Calculated properties

1. Si substituting for Mo at the coincidence interface of tetragonal MoSi2(110) with two sheets of graphene, a single antisite per 0.71 nm², commensurate at 4:13 surface unit cells, relative rotation 13.9°, graphene under 2.1% and 1.8% strain: RPBE+D4 (remark: not checked against measurements; an idealized interface, with no sites tried inside the graphene) E_seg at the most stable segregation site, relative to a substitutional site in bulk MoSi2 (negative if bound) -4.14 eV
2. neutral Mo atom interacting with a neutral Rh atom in vacuum, lowest-lying state found, central collision (b = 0), energy in the centre-of-mass frame: scalar-relativistic MP2 (remark: not checked against measurements) closest-approach distance at 100 eV 1.117 Å, closest-approach distance at 1000 eV 0.684 Å, closest-approach distance at 3000 eV 0.4845 Å
3. amorphous indium-zinc oxide (5:1 In:Zn), O atom (of a hydroxyl; neighbours In at 2.14 Å (which has 5 O), In at 2.22 Å (6 O), In at 2.33 Å (5 O); H at 1.001 Å; 1.0 Å from the defect) at interstitial H (charge +1; as a hydroxyl; nearest metals In at 2.5 Å, In at 2.6 Å, In at 2.7 Å, In at 2.9 Å and In at 3.0 Å): r2SCAN meta-GGA (remark: not checked against measurements; a learned potential made the glass; without the cell's charged background, about 0.2 eV higher per unit of positive charge; with the core hole its sign may differ) initial-state contribution to the O 1s binding energy shift from the average over O atoms in the defect-free film 1.14 eV, initial-state O 1s core-level shift (CLS) from the same atom's binding energy in the pristine structure 1.17 eV
4. Y,V-codoped polar orthorhombic ZrO2 (Pca2₁) with 9.38% Y and 9.38% V on the cation sites, zero stress, one Zr26Y3V3O64 special quasirandom structure (SQS): DFT-LDA (remark: not checked against measurements) one third of the trace of the optical dielectric tensor 5.72
5. H-covered In0.5Ga0.5P(001)-2×2, reaction Mg(C5H5)2(g) + H* → MgC5H5* + C5H6(g) (exchange with a surface group; the molecule's C atom bonds to the surface group's H atom, and the rest of the molecule stays on the surface) at a surface P atom, one H on each dimer, 1.28 nm² cell: rev-vdW-DF2//r2SCAN+rVV10 (remark: not checked against measurements; one random arrangement of the alloy) precursor-state adsorption energy before reaction (negative = bound) -0.78 eV, overall reaction energy, from separated reactants to separated products 0.07 eV, energy of reaction from isolated reactants to adsorbed products, before any product desorbs -0.25 eV, energy of desorption of the gaseous product 0.32 eV
6. aqueous etch step in which water breaks the Si-H bond of SiH(SiH3)2-H (cluster model for silicon) with the aid of HF, 3 additional explicit waters, etchant concentration 1 mol/L, direct mechanism with no adduct formation, alternative to the lowest-energy path located: ωB97M-V/C-PCM//B3LYP-D4 (remark: this method missed its lab check) ΔG‡ at 25 °C (maximum rise in G from the reactants or any prior minimum) 141.1 kJ mol⁻¹
7. InN in P6_3mc, I2-type BSF on (0001), 3% tensile strain normal to the plane, including the work done against the constant normal stress: HSE06 on r2SCAN geometries fault-induced potential step ΔV (electron potential energy), crossing towards the cation face -0.161 eV
8. Mo(NH2)F5* dissociation to Mo(NH2)F4* and F* on the Mo/N termination of β-Mo2N(001): r2SCAN+rVV10//rev-vdW-DF2 (remark: this method puts whole depositions too far uphill; may include the slab's own magnetism) reaction energy relative to isolated adsorbed species, without coadsorbate interactions -2.30 eV
9. reaction step Ta(NH3)F2(ad) → Ta(NH2)(HF)F(ad) over ε-TaN(10-11) with nitrogen termination: harmonic transition-state theory on RPBE//rev-vdW-DF2 (remark: only an estimate, as no saddle converged; further bonds break past the saddle) lg(k_fwd/s⁻¹) at 200 °C -10.2, lg(k_fwd/s⁻¹) at 300 °C -6.2, lg(k_fwd/s⁻¹) at 400 °C -3.3, common logarithm of the rate constant of the back reaction in s⁻¹ at 300 °C 2.8
10. Li adatom on free-standing monolayer 2H-MoS2: HSE06 hybrid DFT (remark: such sites, shapes and spins missed their lab check) height of the Li atom above the outermost atomic plane (q = 0) 1.47 Å, Q_B(Li) at q = 0 0.90 e
11. the reaction Mo(C6H6)* → Mo(cyclo[CCHCHCHCHCH])* + H* on Mo(321): RPBE//rev-vdW-DF2 (remark: this method puts whole depositions too far uphill) reaction energy relative to isolated adsorbed species, without coadsorbate interactions -0.37 eV
12. neutral C atom interacting with a neutral Hf atom in vacuum, lowest electronic state found, relative to the separated-atom limit: scalar-relativistic r2SCAN (remark: not checked against measurements; lacks spin-orbit coupling, which matters here) interaction energy ΔE_int at 1.4 Å 0.158 eV, interaction energy ΔE_int at 1.5 Å -2.405 eV, interaction energy ΔE_int at 1.6 Å -3.874 eV
13. reduced-density amorphous InGaZnO4 (ρ = 5.53 g cm⁻³), Ga atom (bonded to 4 O; 4.00 Å from the defect) at an O vacancy holding two H (charge 0; as two H on metals; the missing O was bonded to 2 In and 1 Zn; nearest metals In at 2.0 Å, Zn at 2.1 Å, In at 2.1 Å, Zn at 3.6 Å and Zn at 3.6 Å): r2SCAN meta-GGA (remark: such values missed their lab check; a learned potential made the glass) ⁷¹Ga quadrupole coupling C_Q (eQV_zz/h) 11.3 MHz, electric-field-gradient (EFG) asymmetry η 0.77
14. Rh(111) with 9.1 F per nm² on its terrace, etch step *RhF3 + *F → RhF4(g) (the Rh is an adatom, and takes F from the terrace), 0.99 nm² cell: RPBE//r2SCAN+rVV10 (remark: not checked against measurements; its electronic state is in doubt; r2SCAN+rVV10's magnetism here may be an artefact; the open-shell product is less sure) overall energy barrier, desorption included (largest energy rise from any state to any later state) 0.52 eV
15. V_N near the Si3N4/GaN interface on the polar faces of GaN, in GaN, 3.9 Å from interface 1 (GaN (0001), Ga face, against Si3N4), 4 Ga neighbours: HSE06 hybrid DFT (remark: one site in one model; this method missed its lab check) ε_vert(+1→0) − E_VBM(GaN) 3.44 eV, reorganization energy in the final charge state, q = +1 → 0 0.62 eV, ε_vert(0→+1) − E_VBM(GaN) 2.17 eV, reorganization energy in the final charge state, q = 0 → +1 0.65 eV, ΔQ between the relaxed geometries of charge states +1 and 0 2.4 amu^½ Å
16. bare RuAl (110) substrate, C atom (bonded to H, 2 C and Co; one of 5 alike) of intact adsorbed CoCp(CO)2, θ = 1.00 nm⁻²: RPBE ΔSCF on r2SCAN+rVV10 geometries (remark: its lab check passed, but had no case like this) C 1s core-level binding energy (CLBE, Fermi-level reference, aligned to one measured peak) 284.46 eV